Computed values

According to HSE06 on r2SCAN geometries, a Zn atom (bonded to 4 O; 3.80 Å from the defect) at an O vacancy holding one H (charge -1; as H on metal; the missing O was bonded to 4 In; nearest metals In at 1.5 Å, In at 2.1 Å, In at 2.2 Å, In at 2.5 Å and Zn at 3.7 Å) in amorphous In-Ga-Zn oxide (In:Ga:Zn = 5:1:6) (remark: such values missed their lab check; a learned potential made the glass; it may ionize in a larger cell; metals trap two of the electrons, and in HSE06 such forms are almost never as stable as charge +1) has an electric quadrupole interaction constant C_Q(⁶⁷Zn) of 13.9 MHz.

According to LAK on r2SCAN geometries, a Zn atom (bonded to 4 O; 3.98 Å from the defect) at interstitial H (charge -1; as a hydroxyl; nearest metals Ga at 2.4 Å, Zn at 2.5 Å, Ga at 2.7 Å, Zn at 2.8 Å and Ga at 2.9 Å) in gallium zinc oxide (amorphous, 2 Ga per 1 Zn) (remark: such values missed their lab check; a learned potential made the glass; metals trap two of the electrons; includes a lasting rearrangement of the glass; the sign means little, as η is near 1) has an electric quadrupole interaction constant C_Q(⁶⁷Zn) of -15.4 MHz.

At the LAK on r2SCAN geometries level, a Zn atom (bonded to 3 O; to 4 O without the defect; 3.00 Å from the defect) at an O vacancy (charge +2; the missing O was bonded to 2 In and 2 Zn; nearest metals Zn at 2.3 Å, Zn at 2.3 Å, In at 2.7 Å, In at 3.0 Å and Zn at 3.0 Å) in indium zinc oxide (amorphous, 1 In per 2 Zn) (remark: such values missed their lab check; a learned potential made the glass) shows an electric quadrupole interaction constant C_Q(⁶⁷Zn) of 51.7 MHz.

At the HSE06 on r2SCAN geometries level, a Zn atom (neighbours O at 1.94, 1.97 and 1.97 Å; H at 1.69 Å; nearest metal Zn at 2.90 Å; 1.69 Å from the defect) at two interstitial H from a split H2 (charge 0; as one H on metal and a hydroxyl; the metals nearest to either H are Zn at 1.7 Å, Zn at 1.7 Å, Zn at 2.3 Å, Zn at 2.4 Å and Zn at 2.6 Å) in indium zinc oxide (amorphous, 1 In per 5 Zn) (remark: such values missed their lab check; a learned potential made the glass) shows an electric quadrupole interaction constant C_Q(⁶⁷Zn) of -11.7 MHz and a quadrupole asymmetry parameter η of 0.70.

According to HSE06 on r2SCAN geometries, a Zn atom (bonded to 4 O; 2.44 Å from the defect) at two interstitial H from a split H2 (charge 0; as one H on metal and a hydroxyl; the metals nearest to either H are Zn at 1.6 Å, Zn at 2.3 Å, Zn at 2.4 Å, Zn at 2.4 Å and Zn at 2.6 Å) in amorphous In-Zn oxide (In:Zn = 1:3) (remark: such values missed their lab check; a learned potential made the glass) has an electric quadrupole interaction constant C_Q(⁶⁷Zn) of -14.6 MHz.

According to LAK on r2SCAN geometries, a Zn atom (bonded to 4 O; 3.45 Å from the defect) at interstitial H (charge +1; as a hydroxyl; nearest metals Zn at 2.3 Å, Zn at 2.5 Å, Ga at 2.6 Å, Zn at 2.8 Å and Zn at 2.9 Å) in gallium zinc oxide (amorphous, 1 Ga per 2 Zn) (remark: such values missed their lab check; a learned potential made the glass) has an electric quadrupole interaction constant C_Q(⁶⁷Zn) of 21.6 MHz.

At the HSE06 on r2SCAN geometries level, a Zn atom (bonded to 4 O; to 5 O without the defect; 2.50 Å from the defect) at an O vacancy (charge +2; the missing O was bonded to 2 In and 2 Zn; nearest metals Zn at 2.1 Å, In at 2.4 Å, Zn at 2.5 Å, In at 2.7 Å and In at 3.2 Å) in indium zinc oxide (amorphous, 2 In per 1 Zn) (remark: such values missed their lab check; a learned potential made the glass) shows an electric quadrupole interaction constant C_Q(⁶⁷Zn) of -18.8 MHz.

At the LAK on r2SCAN geometries level, a Zn atom (bonded to 4 O at 1.93 to 2.26 Å) in gallium zinc oxide (amorphous, 1 Ga per 5 Zn) (pristine, quenched model 7) (remark: such values missed their lab check; a learned potential made the glass) shows an electric quadrupole interaction constant C_Q(⁶⁷Zn) of 34.7 MHz.